Within r2SCAN, rhombohedral Ca₃SF₃ in No. 148 is found to have a field gradient Vzz (Ca) of 1.28 ×10²¹ V/m², a field gradient's asymmetry (Ca) of 0.21, a quadrupole coupling size (Ca) of 1.26 MHz, a highest NQR line (Ca) of 0.268 MHz, a field gradient Vzz (S) of 0.84 ×10²¹ V/m² and a field gradient's asymmetry (S) of 0.00.